First-principles data

compound; symmetry; system; functional; remark; result
antifluorite Mg2C; -; +2.25% biaxial strain in the (110) plane, other dimensions held; GGA-PBEsol; -; wavenumber of the lowest-lying optical phonon at the Brillouin zone centre (negative if imaginary) 345.9 cm^-1
AlB2N3; Imm2; -1.5% uniaxial strain along [010]; GGA-PBEsol; -; "wavenumber of the lowest-lying optical phonon at the Brillouin zone centre (negative if imaginary) 346.5 cm^-1; orientation-averaged phonon thermal conductivity at 300 K 157.1 W/m·K; average κ_L at 300 K (isotopically pure) 166.6 W/m·K"
Ga3AlP2As2; R3m; +1% biaxial strain in the (11-20) plane; GGA-PBEsol; -; wavenumber of the lowest-lying optical phonon at the Brillouin zone centre (negative if imaginary) 54.06 cm^-1
ordered ZnI0.5Br1.5; P-4m2; -; GGA-PBEsol; -; wavenumber of the lowest-lying optical phonon at the Brillouin zone centre (negative if imaginary) -155.3 cm^-1
CoNiCuAl2; P3m1; +1.5% shear strain between [0001] and [1-100]; PET-OMat-S (machine-learned potential); -; wavenumber of the lowest-lying optical phonon at the Brillouin zone centre (negative if imaginary) 134.0 cm^-1
Ru5Ge; P-3m1; -; GGA-PBEsol; -; wavenumber of the lowest-lying optical phonon at the Brillouin zone centre (negative if imaginary) -109.4 cm^-1
Pb3SnSe3Te; R3m; -3% biaxial strain in the (0001) plane, other dimensions held; r²SCAN; doubtful: differences from other cells or methods may come from unequal k-meshes, smearings or other settings; wavenumber of the lowest-lying optical phonon at the Brillouin zone centre (negative if imaginary) 40.42 cm^-1
TlPF6; R-3; -; HSE; -; wavenumber of the lowest-lying optical phonon at the Brillouin zone centre (negative if imaginary) 15.99 cm^-1